First-principles data

When carbon glass (2.3 g/cc) is calculated with r²SCAN+rVV10 (remark: a learned potential made the glass), the isotropic pressure is 0.0 GPa.

When amorphous N50Si50 at 3.029 g/cm³ is calculated with r²SCAN+rVV10 (remark: a learned potential made the glass), the isotropic pressure is -0.3 GPa.